B3LYP predicts that AlLaS3 in R-3c has a computed bandgap energy of 2.56 eV.

PBEsol predicts that the point defect v_Al^{0} (site 4 of 4) in Al8LaCa3 in R3m (supercell size: 48 atoms) has an average DOS within approximately ±0.4 eV of the Fermi level of 0.532 states/eV per atom.